First-principles data

| Formula | System | Functional | Remark | ⟨d(F–cation)⟩ for surface F bound to 1 cation [angstrom] | Mean Bader charge on surface fluorine atoms coordinated to 1 cation [e] | Mean cation–F bond length for 2-coordinate F at the surface [angstrom] | Mean Bader charge of 2-coordinate fluorine at the surface [e] | Mean cation–F bond length for 3-coordinate F at the surface [angstrom] | Mean Bader charge of 3-coordinate fluorine at the surface [e] |
|---|---|---|---|---|---|---|---|---|---|
| isolated slab with 8 metal-atom layers built from bulk P21/c Hf$_{0.5}$Zr$_{0.5}$O$_2$ in the ($\bar{1}$01) orientation | alternating Hf/Zr layers, 2 substitution(s) of 2 F for one O per 35 Å² cell on each side | r²SCAN+rVV10 | not checked against measurements | 1.90 | -0.68 | 2.09 | -0.73 | 2.25 | -0.78 |